{"formula": "cubic TaCaO3", "sg": "Pm-3m", "xc": "PBE", "remark": "doubtful: it includes the strain energy of another functional's geometry", "formation energy [eV/atom]": -2.85}
{"formula": "trigonal TaSiC2", "sg": "P3m1", "xc": "PBE", "formation energy [eV/atom]": 0.07}
{"formula": "ScSbS3", "case": "ultrathin sheet", "xc": "PBE", "formation energy [eV/atom]": -1.04}
{"formula": "monoclinic Co3Se4", "sg": "C2/m", "xc": "WC", "remark": "doubtful: it includes the strain energy of another functional's geometry", "formation energy [eV/atom]": -0.21, "observed": "Co0.75Se (alloy, γ): formation enthalpy -71.4 kJ/mol (873 K result recalculated to 298 K with estimated heat capacity, isopiestic vapour pressure)"}
{"formula": "monoclinic VNb4N5", "sg": "C2/m", "xc": "PET-OMat-S (machine-learned potential)", "remark": "not the ground state", "formation energy [eV/atom]": -0.93}
{"formula": "cubic Sn4Ni3SrO12", "sg": "Im-3", "xc": "PBE+U", "formation energy [eV/atom]": -1.91}
{"formula": "monoclinic ordered Sn0.1Si0.4Ge0.5", "sg": "Cm", "xc": "PET-OMat-S (machine-learned potential)", "formation energy [eV/atom]": 0.05}
{"formula": "orthorhombic Pb3SrBa2O9", "sg": "Cmmm", "xc": "PBEsol", "formation energy [eV/atom]": -1.76}
{"formula": "ZnSnCl6", "sg": "R-3", "xc": "MACE-MPA-0 (machine-learned potential)", "formation energy [eV/atom]": -1.02}
{"formula": "tetragonal PbCsClBr2", "sg": "P4/mmm", "xc": "LDA", "formation energy [eV/atom]": -1.56}
{"formula": "stishovite (SiO2)", "sg": "P42/mnm", "xc": "PBEsol", "formation energy [eV/atom]": -2.79, "observed": "formation enthalpy -874.4 kJ/mol (stishovite, 298 K)"}
{"formula": "orthorhombic PdCo3Fe4", "sg": "Cmmm", "xc": "MACE-MPA-0 (machine-learned potential)", "formation energy [eV/atom]": -0.01}
{"formula": "Na4Pd3AuPb4", "sg": "C222", "xc": "SevenNet-0 (machine-learned potential)", "formation energy [eV/atom]": -0.27}
{"formula": "rhombohedral Fe2BiScO6", "sg": "R3", "xc": "PBE", "remark": "doubtful: it includes the strain energy of another functional's geometry", "formation energy [eV/atom]": -1.76}
{"formula": "trigonal Ir3Ti3Ge2Si", "sg": "P3", "xc": "MACE-MPA-0 (machine-learned potential)", "remark": "doubtful", "formation energy [eV/atom]": -0.77}
{"formula": "CsCl-type RuSi", "xc": "PBE", "formation energy [eV/atom]": -0.63, "observed": "RuSi (phase not stated): formation enthalpy -67 kJ/mol (298 K)"}